Computed values

Mg14GaSb (Amm2) by r2SCAN => volume 22.2 Å3/atom
C6H7ClINO4 (P-1) by r2SCAN+rVV10 => computed minimum vertical band gap in the presence of SOC 3.80 eV
monoclinic C₁₂H₁₄BrNO₂ (P2₁, #4) by HSE06 => computed energy gap 3.97 eV
tetragonal Ac₂HfN₂Se₂ (I4/mmm, #139) by r2SCAN => effective mass of electrons in the (001) plane 0.25 m_e, electron effective mass along c 2.2 m_e